Calculated properties

Task: estimate the HSE06+D3(BJ) result for ordered Ta2CSe0.5S1.5 in Pm, monoclinic.
Answer: mean atomic volume 15.3 A^3/atom

Task: estimate the PET-OMAD-S (machine-learned potential) result for WV3Ta2 in R-3m, rhombohedral.
Answer: mean atomic volume 15.2 A^3/atom